Calculated properties

Crystal  Case  Theory  Remark  Result
H/Si(110) at a coverage of one H on every top-layer Si atom  etch step (*Si)(*SiH)2SiH + HF(g) + H2O(g) → (*Si)(*SiH)2SiF + H2(g) + H2O(g) (HF replacing H, with H2O as the proton's relay), periodic slab with a lateral area of 1.25 nm²  transition-state theory on RPBE//r2SCAN+rVV10  r2SCAN+rVV10 missed its lab check on barriers  log₁₀[k(25 °C)/s⁻¹] for reaction from the adsorbed complex -13.7
silanol-terminated SiO2(101) in the α-cristobalite structure, α_OH = 4.9 OH/nm² (single silanols only)  reaction O-SiH3* + O3 → O-SiH2(OOOH)* (oxidant's insertion; following O-H* + SiH3(NiPr2) → O-SiH3* + HNiPr2; the grafted Si is bonded to one O of the surface), 1.63 nm² slab cell  transition-state theory on ωB97M-V//r2SCAN+rVV10  not checked against measurements; one determinant describes ozone poorly  lg(k/s⁻¹), adsorbed state → TS, at 300 °C 7.3; lg(k/s⁻¹), adsorbed state → TS, at 400 °C 8.0
otherwise H-terminated Si(001)-(2×1)  reaction SiCl4(g) → SiCl3* + Cl* (dissociative adsorption; SiCl3 goes to the Ge atom and Cl to the Si atom) at neighbouring atoms of two dimers in one row (bare Si and bare Ge), 2.36 nm² slab cell  transition-state theory on HSE06-D3(BJ)//r2SCAN+rVV10  r2SCAN+rVV10 missed its lab check on barriers  lg(k/s⁻¹), adsorbed state → TS, at 800 °C 10.6; lg(k/s⁻¹), adsorbed state → TS, at 1000 °C 10.9